Calculated properties

At the r²SCAN+rVV10 level, an N atom (in a molecule with no bond to the surface; bonded to 2 C and Si; accepting an H bond from O; one of 2 alike) of intact adsorbed SiMe2(NMe2)2 on a-SiO₂ with OH coverage of 4.1 nm⁻² (areal coverage of 0.69 per square nanometer) (remark: one small patch, and a learned potential made the glass; the surface is metastable, as it has a lower form) shows a r(N-C) of 1.47 angstrom, a r(N-Si) of 1.76 angstrom, a length of the hydrogen bond accepted from oxygen, measured between H and the acceptor of 1.72 angstrom and a perpendicular height above the outermost heavy atom of the adsorbate-free substrate of 1.8 angstrom. According to r²SCAN+rVV10, an N atom (in C6H18HfN3; bonded to 2 C and Hf) of the adsorbed product of the step Hf(NMe2)4 → Hf(NMe2)3* + NMe2* on clean anatase-TiO₂(101) slab (areal coverage of 0.86 per square nanometer) (remark: the product may have lower forms) has a r(N-C) of 1.45 angstrom, a r(N-Hf) of 2.04 angstrom and a perpendicular height above the outermost heavy atom of the adsorbate-free substrate of 3.2 angstrom. According to r²SCAN+rVV10, an N atom (in C6H18HfN3; bonded to 2 C and Hf) of the adsorbed product of the step O-H* + Hf(NMe2)4 → O-Hf(NMe2)3* + HNMe2 on hydroxylated monoclinic ZrO2(-111), with 4.5 bridging OH per nm² (coverage 0.75 per nm²) (remark: the product may have lower forms) has a r(N-C) of 1.45 angstrom, a r(N-Hf) of 2.07 angstrom and a perpendicular height above the outermost heavy atom of the adsorbate-free substrate of 3.2 angstrom. At the PBEsol at r²SCAN's lattice level, interstitial N next to interstitial N in 4H-SiC (P63mc) (4H polytype, charge -2, Cs symmetry) (remark: further local modes may be missing) shows a length of the shortest N–C bond at the defect center of 1.432 angstrom and a 2nd-shortest N-C bond distance at the defect site of 1.428 angstrom.